According to PBEsol+D3(BJ), BaSr₂Mg₂As₄ (barium strontium magnesium arsenide) (No. 12) (remark: doubtful: it includes the strain energy of another functional's geometry) has an alloy formation enthalpy from the C2/m parent compounds Ba₃Mg₂As₄ and Sr₃Mg₂As₄ of 20.59 meV/atom. According to DFT (r2SCAN), Ba₂SrMg₂As₄ (barium strontium magnesium arsenide) (No. 12) has an alloy formation enthalpy from the C2/m parent compounds Ba₃Mg₂As₄ and Sr₃Mg₂As₄ of -13.01 meV/atom.